linear response in r2SCAN gives LaZn₁₀Al intermetallic (space group I4₁/amd) an electron-phonon coupling λ of 0.42. In experiments on Co3Pt (P63/mmc), the saturation magnetisation is 1.382 T (hexagonal). r²SCAN gives D019 Co₃Pt (space group P6₃/mmc) a largest atomic moment of 2.04 μB, a magnetisation of 1.47 T, a size of the spin polarisation at Fermi level of 43 % and a lead of parallel spins over the best other order of 98 meV per magnetic atom. Boltzmann equation in PET-MAD, on a structure that the potential relaxed and DFT didn't gives AlAs₄CuSi₂ (space group I4̄) (temperature: 300) a share of the lattice thermal conductivity that is tunnelling between modes at 300 K by the Boltzmann equation in a learned potential of 0.50 %, a share of the heat-carrying phonons' scattering that is by four-phonon collisions at 300 K by the Boltzmann equation in a learned potential of 11.6 %, a free path beyond which half of the heat is carried at 300 K by the Boltzmann equation in a learned potential of 277.7 nm, a lattice thermal conductivity along a at 300 K by the Boltzmann equation in a learned potential of 23.59 W/(m K), a lattice thermal conductivity along b at 300 K by the Boltzmann equation in a learned potential of 23.59 W/(m K) and a lattice thermal conductivity along c at 300 K by the Boltzmann equation in a learned potential of 21.07 W/(m K). r²SCAN predicts that FeNiAs6 (space group C2/m) has a bulk modulus of 119 GPa. r2SCAN+rVV10 gives the molybdenum telluride MoTe (space group P6₃/m) a bulk modulus of 29 GPa. r2SCAN+U gives Mn2PdO6 (space group Pnma) a volume of 10 Å³/atom. HSE06+D3 gives Rb2PbO3 (space group Cmc21) an energy of formation of -1.3 eV/atom. r²SCAN predicts that Li5Cu12Al12 (space group I-43m) has a root-mean-square Fermi velocity of 4.15 10⁵ m/s, a plasma frequency along a of 3.42 eV, a plasma frequency along b of 3.42 eV and a plasma frequency along c of 3.42 eV.